Computed values

Task: estimate the r²SCAN result for ZnAl<sub>6</sub>SiN<sub>8</sub> (P-42m) (remark: without LO-TO splitting).
Answer: highest Γ-point phonon frequency 866 1/cm

Task: estimate the r²SCAN result for BaSrMgTeO<sub>6</sub> (Cm) (remark: doubtful).
Answer: lowest zone-center optical phonon frequency (negative if imaginary) 47.18 1/cm, mean electronic dielectric constant ε<sub>∞</sub> 3.600 and n<sub>∞</sub> (orientational average) 1.897